Within LAK on r2SCAN geometries, Tl-doped SiGe (F-43m, 6.25% of Ge sites substituted, 1.5×10²¹ cm⁻³) (ordered alloy, periodic dopants in charge state q = 0, undoped lattice parameters from r2SCAN, w/o SOC) (remark: not checked against measurements) is found to have a ΔE on doping of the lowest split VBM level of -0.899 eV, a spectral weight of the lowest sublevel of the split valence band edge of 14 %, a valence band edge shift due to doping (second split component from the bottom) of 0.334 eV and a VBM spectral weight (second split component from the bottom) of 83 %. Ce-alloyed polar Pca2₁ ZrO2 with Ce on 12.5% of cation sites (Zr28Ce4O64 SQS (one configuration), (001) film, in-plane strain -2% biaxial, single domain, long axis labelled 1, polarization axis labelled 3 with its sense taken from the fluorite parent) was studied in GGA-PBEsol (remark: not checked against measurements), where its elastic constant C11 equals 397 GPa, its elastic constant C22 equals 376 GPa, its elastic constant C33 equals 398 GPa, its elastic constant C23 equals 152 GPa, its elastic constant C13 equals 144 GPa and its elastic constant C12 equals 185 GPa. Within r²SCAN, a tantalum atom occupying a silicon lattice site (Ta(Si)) in beta-Si3N4 in P63/m, no. 176 (overall spin moment 1 μB when the defect charge is 0, 0 μB when it is -1) (remark: the spin is unsure; a lower electronic state was found; such values missed their lab check) is found to have a PL band width W(0 K) for hole capture by the -1 state of 0.63 eV. a silicon dangling bond back-bonded to three silicon atoms near the interface of HfO2 with Si(001) (0.6 Å into the Si from interface 1, the upper (001) face of Si against HfO2, total charge 0, reaction: Si-H → bare Si + H in a nearby bond) was studied in r²SCAN (remark: one path at one site in one model; the products have a lower arrangement; the same calculation in HSE06 missed its lab check), where its reverse barrier equals 0.54 eV and its reaction energy ΔEr (EFS − EIS) equals 1.75 eV. Within r²SCAN, tungsten in an interstitial position (W(i)) in rutile SnO2 in P42/mnm, no. 136 (remark: the spin is unsure; a lower state may be missing) is found to have an unpaired electron count at charge +4 of 0.0, an unpaired electron count at charge +3 of 1 and a local magnetic moment on the W atom in charge state +3, within its PAW sphere of 0.86 μB. the gas-phase reaction VCp2 + H2O → VCp(OH) + CpH was studied in ωB97M-V//PBE0-D3(BJ) (remark: not checked against measurements), where its enthalpy change of the reaction at 298 K equals 118.7 kJ mol⁻¹, its reaction free energy at 298 K and 1 bar equals 106 kJ mol⁻¹, its reaction free energy at 500 K and 1 bar equals 97 kJ mol⁻¹ and its reaction free energy at 700 K and 1 bar equals 87 kJ mol⁻¹. A nitrogen–nitrogen defect pair (N(i)–N(i)) in 4H-SiC in P63mc, no. 186 (4H polytype, charge 0, C1 symmetry, local vibrational mode: the 5th highest of 5 found about its light atoms, in a phonon gap) was studied in r²SCAN, where its kinetic energy distribution (KED) fraction for one silicon atom 1.66 Å from the defect's nitrogen equals 0.17, its kinetic energy distribution (KED) fraction for one carbon atom 1.43 Å from the defect's nitrogen equals 0.15, its kinetic energy distribution (KED) fraction for one carbon atom in the vicinity of the defect equals 0.12, its proportion of the vibrational mode's kinetic energy carried by the defect N with the smaller separation from its closest C equals 0.10, its kinetic energy distribution (KED) fraction for one silicon atom 1.65 Å from the defect's nitrogen equals 0.08 and its kinetic energy distribution (KED) fraction for one carbon atom 1.46 Å from the defect's nitrogen equals 0.05. a shorted capacitor of polar (Pca21) Hf0.5Zr0.5O2 (001) between Mo(110) electrodes (8 cation planes thick, ordered alloy, bcc Mo strained to fit the film, abrupt single-domain model, polarization counted from cubic fluorite, with 1 O added for each outermost cation at its top interface, polarized away from the top interface) was studied in PBEsol on r2SCAN+rVV10 geometries (remark: not checked against measurements), where its n-type Schottky barrier shift at the top interface with respect to the stoichiometric case equals 0.24 eV. the gas-phase ligand exchange Ir(C2H4)2Cp + Al(CH3)3 → Ir(C2H4)2(CH3) + Al(CH3)2Cp was studied in PBE0-D3(BJ)//ωB97X-D3(BJ) (remark: not checked against measurements), where its ΔH of reaction at 298 K equals 144.4 kJ mol⁻¹. Within transition-state theory on HSE06-D3(BJ)//r2SCAN+rVV10, the reaction [C2H2O2]H* + RuO4 → [C2H2O2]ORuO2(OH)* at a full inhibitor layer of acetic acid (bound by AcOH + OH* → C2H3O2* + H2O; 0.7 per nm²) on methylated amorphous SiO2 (a model of SiOCH), with 2.8 Si-CH3 and 1.4 OH per nm² (1.45 nm² cell, gas at 10 Pa) (remark: not checked against measurements; its electronic state is in doubt; one patch of a glass that a learned potential made; the product can fall back, so it assumes a further step that takes 1 s; the slab may have a lower form; with estimated vibrations) is found to have a log10 of net reaction events per site per second at 150 °C, disregarding competing reactions of -8.7, a log10 of net reaction events per site per second at 250 °C, disregarding competing reactions of -7.0 and a log10 of net reaction events per site per second at 350 °C, disregarding competing reactions of -5.9. a shorted capacitor of polar (Pca21) Hf0.5Zr0.5O2 (001) between Rh(110) electrodes (8 cation planes thick, ordered alloy, fcc Rh strained to fit the film, abrupt single-domain model, polarization counted from cubic fluorite) was studied in r2SCAN+rVV10 (remark: not checked against measurements), where its out-of-plane polarization ratio P_mid-film/P_bulk equals 107 %. gaseous SeOF⁻ (singlet, anion of: fluorooxoselenium) was studied in ωB97X-D3(BJ), where its interatomic distance d(Se-O) equals 1.670 angstrom, its interatomic distance d(Se-F) equals 1.864 angstrom and its F–Se–O angle equals 104 °.